With r2SCAN+rVV10//rev-vdW-DF2, we obtain for the surface reaction Al(CH3)3F_ads → Al(CH3)2F_ads + CH3_ads on RuAl(100), Al termination (remark: the same calculation in rev-vdW-DF2 missed its lab check; the saddle has no imaginary mode on a rigid slab) an activation barrier from the adsorbed reactant of 0.15 eV.
With r2SCAN+rVV10//rev-vdW-DF2, we obtain for cyclo[CH(SiH2)CHCHCHCH] adsorbed on Si/Ti-terminated C54-TiSi2(131) (axes a < b < c) (remark: the same calculation in rev-vdW-DF2 missed its lab check; an adsorbate has partly split; some starts fell apart, so it may be short-lived) a formation energy (against SiH4(g), CH4(g) and H2(g)) of 4.42 eV.
With r²SCAN, we obtain for a sulfur dopant on a nitrogen site paired with the hydrogen interstitial in Ga1 N1 (charge 0, Cs symmetry, local vibrational mode: the 3rd highest of 3) a harmonic wavenumber of 1219 cm-1 and a harmonic wavenumber (D in place of the defect's H) of 903 cm-1.
Calculations on CH3CH adsorbed on the (010) surface of ScSi with mixed Sc/Si termination (lattice parameters c < a < b) with RPBE//rev-vdW-DF2 (remark: the same calculation in rev-vdW-DF2 missed its lab check) yield a formation energy (against CH4(g) and H2(g)) of 2.58 eV.
With optB88-vdW//rev-vdW-DF2, we obtain for the decomposition of the PF adsorbate to F and P adatoms on cobalt (0001) (remark: the same calculation in rev-vdW-DF2 missed its lab check) an activation barrier from the adsorbed reactant of 0.70 eV.
With r2SCAN+rVV10, we obtain for the reaction [C6H17N2Si]* + Ru(PhEt)(Et-chd) → [C6H17N2Si]Ru(PhEt)* + Et-chd (Ru(PhEt)(Et-chd) = (1-ethyl-1,4-cyclohexadiene)(ethylbenzene)ruthenium) at a full inhibitor layer of bis(dimethylamino)dimethylsilane (bound by SiMe2(NMe2)2 → SiC6H17N2* + ½ H2; 1.9 per nm²) on clean ruthenium (0001) surface (1.57 nm² supercell) (remark: not checked against measurements; from a constrained structure, not a true saddle) a transition-state energy (relative to the separated reactants) of 2.16 eV and an activation barrier (from the adsorbed state) of 2.94 eV.
With transition-state theory on rev-vdW-DF2//r2SCAN+rVV10, we obtain for the reaction SiHCl3(g) → SiHCl2* + Cl* (dissociative adsorption) at the two atoms of one dimer (bare Si and bare Si) on Si(001)-(2×1):H with one Ga atom immediately below the reaction site, which is itself not part of the H coverage (2.36 nm² surface cell) (remark: r2SCAN+rVV10 missed its lab check on barriers) a log10 of the rate of crossing the barrier in s⁻¹ (from the gas at 1 Torr, per free site, 400 °C) of 0.5, a log10 of the rate of crossing the barrier in s⁻¹ (from the gas at 1 Torr, per free site, 600 °C) of 0.7, a log10 of the rate of crossing the barrier in s⁻¹ (from the gas at 1 Torr, per free site, 800 °C) of 1.0, a log10 of the rate of crossing the barrier in s⁻¹ (from the gas at 1 Torr, per free site, 1000 °C) of 1.2, a log10 of the rate constant of crossing the barrier in s⁻¹ (from the adsorbed state, 400 °C) of 9.0 and a log10 of the rate constant of crossing the barrier in s⁻¹ (from the adsorbed state, 600 °C) of 9.7.
With RPBE//r2SCAN+rVV10, we obtain for the reaction SiCl2(g) + H* → SiHCl2* (insertion in a surface bond) at a surface C atom at a step's edge on H-covered (0001) surface of the 4H polytype of SiC, with bilayer steps (2.62 nm² surface cell) (remark: not checked against measurements) an activation barrier (from the adsorbed state) of 2.27 eV, a transition-state energy (relative to the separated reactants) of 2.47 eV, a reverse barrier of 2.64 eV and an overall barrier (largest rise from any state to a later one) of 2.47 eV.
Calculations on the gas-phase dissociation SnFBr2 → SnFBr + Br with B2GP-PLYP-D3(BJ)//ωB97X-D3(BJ) (remark: not checked against measurements) yield a bond dissociation energy at 0 K of 1.23 eV.
Calculations on the Pt vacancy on Al-terminated fluorite PtAl2(111) (ideal cut, lowest-energy termination) with RPBE (remark: not checked against measurements) yield an effective formation energy (against the bulk, stoichiometric crystal at 300 °C) of 1.45 eV.
Calculations on amorphous indium gallium oxide (In:Ga = 2:1 in atomic ratio) with interstitial oxygen (charge -1, with O bonded to In at 2.10 Å, In at 2.19 Å, Ga at 2.23 Å, In at 2.46 Å) with r²SCAN (remark: a learned potential made the glass) yield a Bader charge of that O of -1.04 e.
Calculations on the bimolecular surface reaction of WOF4 and AlH2 adsorbates to WOF3 and AlH2F adsorbates on the (110) face of tungsten with optB88-vdW//rev-vdW-DF2 (remark: this method puts whole depositions too far uphill) yield a reaction energy (each species adsorbed separately) of -1.74 eV.
With r2SCAN with HSE06 band edges, we obtain for a zirconium dopant on a tantalum site in B-Ta2O5 (growth conditions chosen to minimise the dopant's formation energy, chemical potentials of -9.04 eV (Zr) and -8.07 eV (Ta) referenced to the elements) (remark: not checked against measurements) a formation energy with Fermi level at valence band top (charge +1) of 1.45 eV, a formation energy with Fermi level at valence band top (charge -1) of 3.07 eV and a formation energy with Fermi level in mid gap of 0.70 eV.
Calculations on a free-standing (110) film of 10 cation layers cut from rock salt (Fm-3m) MgO (2×2 cell, with 2 × (O added as a peroxide) on each face per 50 Å² cell) with PBEsol on r2SCAN+rVV10 geometries (remark: not checked against measurements) yield a surface energy (mean of both faces, relative to the crystal and free O2 at 0 K) of 2.12 J/m², an energy relative to the bulk rock salt (Fm-3m) phase and free O2 at 0 K of 327.7 meV per cation, an energy change from the bare film (per O added as a peroxide, taking up O2, negative if favorable) of -0.382 eV and a magnitude of the difference between its faces' vacuum levels of 0.00 eV.
Calculations on a vacant phosphorus site in In1 P1 (ground-state structure at each charge state q) with r²SCAN yield a relaxation volume (charge -1, Fermi level at the valence band top) of -25.1 Å³, a relaxation volume (charge -1, Fermi level at the conduction band bottom) of -38.8 Å³, a slope of the formation energy with tensile biaxial strain in the (001) plane (charge -1, Fermi level at the valence band top, minimum over orientations) of 20 meV/%, a slope of the formation energy with tensile biaxial strain in the (001) plane (charge -1, Fermi level at the valence band top, maximum over orientations) of 252 meV/%, a slope of the formation energy with tensile strain under uniaxial stress along [110] (charge -1, Fermi level at the valence band top, minimum over orientations) of 10 meV/% and a slope of the formation energy with tensile strain under uniaxial stress along [110] (charge -1, Fermi level at the valence band top, maximum over orientations) of 125 meV/%.
With DD-r2SCAN, we obtain for F on O's site in cubic Y2O3 in Ia-3 (in its lowest form at each charge) (remark: not checked against measurements) a transition level above valence band (+1/-1) of 5.84 eV, a pressure coefficient of the transition level's height above the valence band (+1/-1) of 16 meV/GPa and a pressure coefficient of the transition level's depth below the conduction band (+1/-1) of 13 meV/GPa.
Calculations on gaseous InCl2(NHMe) with PBE0-D3(BJ) yield a dipole moment of 3.01 D, a HOMO energy of -7.20 eV, a calculated HOMO-LUMO gap of 5.13 eV, a zero-point energy of 146.3 kJ/mol, a standard entropy at 298 K of 388 J/(mol K) and a harmonic wavenumber of the strongest infrared band of 1129 cm-1.
Calculations on a vacuum-separated Hf0.5Zr0.5O2 (110) slab containing 8 cation layers and constructed from the monoclinic structure (space group P21/c) (hafnium and zirconium occupying alternate planes, 2 H2O added to each face of the 38 Å² cell) with one-shot HSE06 on r2SCAN+rVV10 orbitals and geometries (remark: not checked against measurements; sensitive to the arrangement of H; the k-mesh can miss a band edge) yield an electron affinity (from the bulk band edge, mean of both faces) of 1.03 eV.
With LAK on r2SCAN geometries, we obtain for an H atom (neighbours In at 1.86 Å (which has 5 O), In at 2.16 Å (6 O), In at 2.45 Å (6 O); nearest O at 2.40 and 2.44 Å) at interstitial H (charge -1; as H on metal; nearest metals In at 1.9 Å, In at 2.2 Å, In at 2.5 Å, In at 2.6 Å and Zn at 3.2 Å) in amorphous In-Ga-Zn-O (In:Ga:Zn = 4:1:1) (remark: such values missed their lab check, which had only other elements; a learned potential made the glass; usually not the lowest form at this charge; includes a lasting rearrangement of the glass) a quadrupole coupling C_Q of ²H of 0.038 MHz and a field-gradient asymmetry η of 0.48.
Calculations on the surface reaction cyclo[CCHCHCHCHCH]* → cyclo[CCCHCHCHCH]* + H* over the Si-terminated (110) plane of Mo3Si with rev-vdW-DF2 (remark: not checked against measurements) yield a reaction energy (each species adsorbed separately) of 0.37 eV.
With HSE06, we obtain for an O atom (bonded to 2 Zn at 1.87 to 1.89 Å and 1 In at 2.07 Å; 1.2 Å into the amorphous InGaZnO4 from the interface) in a stack of amorphous InGaZnO4 with an amorphous SiO2 overlayer (model #2) (remark: one small model of the interface) an intrinsic-atomic-orbital (IAO) charge of O (ground state) of -1.17 e.
Calculations on interstitial Al in Zr3Al in Pm-3m with PBEsol + defect scattering theory (remark: not checked against measurements; a host atom left its site as it relaxed; another form has nearly the same energy) yield a residual resistivity in the dilute limit of 46.9 μΩ cm per at.%.
With rev-vdW-DF2//r2SCAN+rVV10, we obtain for GaEt3 adsorbed on bare monoclinic ZrO2(-111) (non-dissociative adsorption, θ = 0.75 nm⁻²) (remark: not checked against measurements) an adsorption energy (negative if bound) of -1.43 eV.
Calculations on gaseous SnMe3(NHMe) with PBE0-D3(BJ) yield a shortest Sn-C distance (centre to ligand) of 2.140 Å, a longest Sn-C distance (centre to ligand) of 2.153 Å, a Sn-N distance (centre to ligand) of 2.042 Å, an intrinsic atomic orbital charge on the central Sn of 1.28 e and a Bader charge on the central Sn of 1.74 e.